r2SCAN meta-GGA predicts that BaPdSi2 in Cmcm has a first-neighbor distance r(Pd–Si) of 2.43 Å, a distance between nearest silicon atoms of 2.48 Å and a first-neighbor distance r(Ba–Si) of 3.32 Å.

r2SCAN+rVV10 gives KPbSb in P6_3mc a m_e* (∥ ab) of 0.21 mₑ and an electron m* (∥ c) of 0.44 mₑ.

r2SCAN meta-GGA predicts that CaBe2Ge2-type GdIr2Si2 has a magnetic moment of 0.00 Bohr magnetons per atom.

r2SCAN meta-GGA gives GaGe2Ru3 in P4/mmm a Ru-4d N(E_F) per eV per Ru atom of 0.34, a Ga-4s N(E_F) per eV per Ga atom of 0.038, a Ga-4p N(E_F) per eV per Ga atom of 0.098, a Ge-4s N(E_F) per eV per Ge atom of 0.057 and a Ge-4p N(E_F) per eV per Ge atom of 0.091.

r2SCAN meta-GGA predicts that Zr2VGa2 in P4/mbm has a size of the V NMR quadrupolar coupling C_Q of 3.12 MHz, a highest V NQR frequency of 0.669 MHz, a V_zz at the Ga nucleus of -2.11 ×10²¹ V/m², a Ga quadrupolar asymmetry parameter η_Q of 0.74, a size of the Ga NMR quadrupolar coupling C_Q of 8.71 MHz and a highest Ga NQR frequency of 4.74 MHz.

r2SCAN meta-GGA gives AuSi3Sr2Zn4 in P-4m2 a real permittivity ε′ at 633 nm of 7.1 and an imaginary permittivity ε″ at 633 nm of 15.

r2SCAN+rVV10 predicts that Te3V in P2_1/m has a Fermi-level DOS including spin-orbit effects of 0.34 per eV per atom.

r2SCAN+rVV10 shifted to the HSE06 gap predicts that NpRb3Se4 in P2/c has a refractive index at 589 nm at 9° to the c axis of 1.70, a b-axis refractive index at 589 nm of 1.79 and a refractive index n for 589 nm light polarised nearly normal to the b–c plane of 2.30.

r2SCAN+rVV10 predicts that AuBaBi3 in Pmn2_1 has a n(Ba 5p) per atom summed over filled states of 6.0, a Ba 5p-band center vs. E_F (occupied states) of -14.10 eV, a n(Au 5d) per atom summed over filled states of 9.7, an Au 5d-band center vs. E_F (occupied states) of -4.58 eV, a n(Bi 6s) per atom summed over filled states of 1.9 and a Bi 6s-band center vs. E_F (occupied states) of -10.94 eV.

r2SCAN meta-GGA predicts that O4PRbSr in P2_1/m has a volume per atom of 17.2 Å3/atom.

r2SCAN+rVV10 predicts that C15H12Ag2N4O6S in P-1 has an average net Bader charge per Ag atom of 0.64 e, an average net Bader charge per C atom of 0.11 e, an average net Bader charge per O atom of -0.57 e, an average net Bader charge per N atom of -0.21 e, an average net Bader charge per H atom of 0.10 e and an average net Bader charge per S atom of 0.04 e.

r2SCAN+U gives CaCr4O16P4 in P1 an electron effective mass along a of 1.6 mₑ.

r2SCAN meta-GGA gives HfMgSc2 in P4/mmm a spectral extent of optical hyperbolicity of 0.00 eV and an average interband ε₂ between 800 and 2500 nm of 38.

r2SCAN meta-GGA gives Cu4La2Si3Zn in P-4m2 a CIELAB lightness L* of 73, a color coordinate a* of 3, a CIELAB b* (+ yellow, − blue) of -1 and a C* value in CIELAB color space of 3.

r2SCAN+rVV10 shifted to the HSE06 gap gives Ca2SnSe4 in Pnma an a-axis refractive index at 589 nm of 2.43, a b-axis refractive index at 589 nm of 2.40 and a refractive index n_c at 589 nm of 2.56.

r2SCAN meta-GGA gives Ni2IrCu2Zn2 in C2/m a single-crystal elastic constant C46 of 1.2 GPa.